Simulation summary

1. spinel ZnGa2O4 in Fd-3m: r²SCAN+rVV10 density 6.20 g/cm³, energy above competing phases -62 meV/atom, cohesive energy 4.77 eV/atom [measured: density = 6.1544 g/cm³]
2. delta-YH₂: r²SCAN+rVV10 density 4.32 g/cm³, cohesive energy 3.83 eV/atom, states at Fermi level 0.214 per eV per atom [measured: density = 4.29 g/cm³ (fcc)]
3. ScAlB4 in P6/mmm: r²SCAN+rVV10 density 3.48 g/cm³, energy above competing phases 51 meV/atom, cohesive energy 6.02 eV/atom, states at Fermi level 0.18 per eV per atom
4. calcium ferrite-type CaAl₂O₄ in No. 62: r²SCAN density 3.99 g/cm³, energy above competing phases 32 meV/atom, cohesive energy 6.24 eV/atom [measured: CaAl2O4 (monoclinic, P21/c): density = 2.98 g/cm³ (298 K)]